Computed values

[G0W0 with spin-orbit coupling] AlSiSe [R-3m]: calculated band gap = 2.21 eV
[G₀W₀@r2SCAN] C6H8N4S [C2/c]: calculated excess of the least direct gap over the band gap by G0W0, before the exciton = 0.03 eV